DEZ on clean GaSb(110), coverage 0.63 × 10¹⁴ cm⁻², molecular state; r2SCAN+rVV10 (remark: this method missed its lab check; at best metastable, as a reacted form is lower in r2SCAN+rVV10); adsorption energy (negative if bound): -0.99 eV
SiH2I2 adsorbed on the silicon-terminated (112) face of tetragonal MoSi2 already covered with 14.5 fluorine atoms per square nanometer, surface cell area 1.24 nm²; optB88-vdW//rev-vdW-DF2 (remark: the same calculation in rev-vdW-DF2 missed its lab check on clean surfaces; the surface itself rearranges; an adsorbed state may be short-lived; the layer has a lower arrangement that the search missed; may include a further rebuilding of the surface); adsorption energy (negative if bound): -0.57 eV; change in adsorption energy from the clean surface (positive if weaker): 0.14 eV
SiH2I2* on Mo3Si(110) (Si-terminated) with 14.8 F per nm² pre-adsorbed, surface cell area 1.35 nm²; optB88-vdW//rev-vdW-DF2 (remark: the same calculation in rev-vdW-DF2 missed its lab check on clean surfaces; the surface itself rearranges; the layer rearranges into a lower form than its reference; an adsorbed state may be short-lived; it may split as it lands; may include a further rebuilding of the surface); adsorption energy (negative if bound): -0.54 eV
SiH2Cl2 on fluorinated α-Al2O3(0001) with 5.1 nm⁻² terminal F and 5.1 nm⁻² bridging F, coverage 0.73 × 10¹⁴ cm⁻², molecular state; rev-vdW-DF2//r2SCAN+rVV10 (remark: not checked against measurements; at best metastable, as a reacted form is lower in r2SCAN+rVV10); adsorption energy (negative if bound): -0.37 eV